Simulation summary

According to r2SCAN on r2SCAN+rVV10 geometries, a C atom (in C8H20N2Si; bonded to 2 H, N and C; C-N 1.49 Å, C-C 1.52 Å) of reacted SiH2(NEt2)2 (split into C8H21N2Si (on Mo) and H (on Mo)) on bare Mo(110) (coverage 0.65 per nm²) (remark: other products may be lower) has a ground-state QTAIM charge of C of 0.38 e, a q_Bader(C) with the core hole (hole charge included) of -0.75 e and a ΔN_Bader of the adsorbate (core-hole state minus ground state, overestimates charge transfer) of 0.58.
At the r2SCAN on r2SCAN+rVV10 geometries level, a C atom (in C2H3O; bonded to 3 H and C) of reacted acetic acid (split into C2H3O (on Ti) and OH (on Ti)) on Ti(0001) (clean surface) (coverage 0.84 per nm²) (remark: other products may be lower) shows a ground-state QTAIM charge of C of -0.05 e, a q_Bader(C) with the core hole (hole charge included) of -1.09 e and a ΔN_Bader of the adsorbate (core-hole state minus ground state, overestimates charge transfer) of 0.56.
At the r2SCAN on r2SCAN+rVV10 geometries level, a C atom (bonded to 2 H and 2 C; one of 2 alike) of intact adsorbed BuSH on pristine (1̄11) facet of m-HfO₂ (coverage 0.76 per nm²) shows a ground-state QTAIM charge of C of 0.07 e, a q_Bader(C) with the core hole (hole charge included) of -1.06 e, a ΔN_Bader of the adsorbate (core-hole state minus ground state, overestimates charge transfer) of 0.09 and a difference between the highest and lowest initial-state C 1s shifts of like atoms of 0.26 eV.
At the r2SCAN on r2SCAN+rVV10 geometries level, a C atom (in C2H7NOSb; bonded to 3 H and N; C-N 1.47 Å) of the adsorbed product of the step O-Sb(NMe2)2* + H2O → O-Sb(NMe2)(OH)* + HNMe2 (earlier: Sb(NMe2)3 binds at O-H and loses NMe2 as HNMe2) on α-cristobalite SiO2(101) with 4.9 single silanols per nm² (coverage 0.61 per nm²) (remark: the product may have lower forms; less sure, as electrons probably drifted into a level that the hole pulls down) shows a q_Bader(C) with the core hole (hole charge included) of -0.79 e and a ΔN_Bader of the adsorbate (core-hole state minus ground state, overestimates charge transfer) of 0.10.
According to r2SCAN, (101̄0) cleavage with C replacing N atoms at the fracture plane in AlN [P6₃mc] (wurtzite structure, 1.62 C per nm² or 1 per 4 primitive cells of the plane, neutral cell, cut between atomic planes 1.79 Å apart, with Al and N outermost on both sides, with C in the crystal before cleaving) has a QTAIM atomic charge q(C) of -2.44 e, a nearest C–Al separation of 1.934 Å, a μ(C) of 0.35 Bohr magnetons and a length increase ΔL perpendicular to the sheet of 0.05 Å.
According to r2SCAN on r2SCAN+rVV10 geometries, a C atom (in C7H11HfN; bonded to 3 H and N; one of 2 alike) of the adsorbed product of the step O-H* + O-Hf(C5H5)(NMe2)2* → (O)2Hf(C5H5)(NMe2)* + HNMe2 (earlier: HfCp(NMe2)3 binds at O-H and loses NMe2 as HNMe2) on hydroxylated hexagonal La₂O₃(0001) surface at a coverage of 10.0 OH nm⁻² (coverage 0.83 per nm²) (remark: one of several forms of this termination; the surface is metastable, as it has a lower form; the product may have lower forms) has a ground-state QTAIM charge of C of 0.34 e.
According to r2SCAN on r2SCAN+rVV10 geometries, a C atom (in C2H6ClSi; bonded to 3 H and Si; one of 2 alike) of reacted SiMe2Cl2 (split into C2H6ClSi (on Ir and O) and Cl (on Ir)) on 0.25 ML O(fcc)/Ir(111)-(2×2) (coverage 0.98 per nm²) (remark: other products may be lower) has a ground-state QTAIM charge of C of -0.77 e, a q_Bader(C) with the core hole (hole charge included) of -1.42 e, a ΔN_Bader of the adsorbate (core-hole state minus ground state, overestimates charge transfer) of 0.35 and a difference between the highest and lowest initial-state C 1s shifts of like atoms of 0.10 eV.
According to r2SCAN on r2SCAN+rVV10 geometries, a C atom (bonded to O and S, and to O of the surface) of intact adsorbed COS on bare (0001) surface of α-Al₂O₃ (coverage 0.73 per nm²) (remark: less sure, as electrons probably drifted into a level that the hole pulls down) has a q_Bader(C) with the core hole (hole charge included) of 0.27 e and a ΔN_Bader of the adsorbate (core-hole state minus ground state, overestimates charge transfer) of 0.77.
According to r2SCAN on r2SCAN+rVV10 geometries, a C atom (in CH3; bonded to 3 H, and to 3 W of the surface; one of 3 alike) of the adsorbed product of the step AlMe* → Al* + Me* (earlier: AlMe3 monomer dissociates at its bond to Me, then the fragment gives Me to the face) on bare W(110) (coverage 0.88 per nm²) (remark: the product may have lower forms) has a ground-state QTAIM charge of C of -0.63 e, a q_Bader(C) with the core hole (hole charge included) of -1.32 e, a ΔN_Bader of the adsorbate (core-hole state minus ground state, overestimates charge transfer) of 0.64 and a difference between the highest and lowest initial-state C 1s shifts of like atoms of 0.10 eV.
According to r2SCAN on r2SCAN+rVV10 geometries, a C atom (in C2H6In; bonded to 3 H and In; C-In 2.17 Å) of the adsorbed product of the step O-H* + InMe3 → O-InMe2* + CH4 on hydroxylated bixbyite Y2O3(111), with 3.1 bridging OH per nm² (coverage 0.52 per nm²) (remark: the product may have lower forms) has a ground-state QTAIM charge of C of -0.41 e, a q_Bader(C) with the core hole (hole charge included) of -1.21 e and a ΔN_Bader of the adsorbate (core-hole state minus ground state, overestimates charge transfer) of 0.18.
At the r2SCAN on r2SCAN+rVV10 geometries level, a C atom (bonded to H, O and 2 C) of intact adsorbed AlMe2(OiPr) on bare Ge(100), with buckled dimers (p(2×2)) (coverage 0.78 per nm²) shows a ground-state QTAIM charge of C of 0.45 e, a q_Bader(C) with the core hole (hole charge included) of -0.61 e and a ΔN_Bader of the adsorbate (core-hole state minus ground state, overestimates charge transfer) of 0.20.
At the r2SCAN on r2SCAN+rVV10 geometries level, a C atom (in CO; bonded to O, and to 3 Pt of the surface) of the adsorbed product of the step CCTBA → CO* + C11H10Co2O5* (CCTBA dissociates at its Co-C bond) on bare Pt(111) (coverage 0.94 per nm²) (remark: the program warned about the relaxation's electronic state; the product may have lower forms) shows a ground-state QTAIM charge of C of 0.90 e, a q_Bader(C) with the core hole (hole charge included) of 0.15 e and a ΔN_Bader of the adsorbate (core-hole state minus ground state, overestimates charge transfer) of 1.20.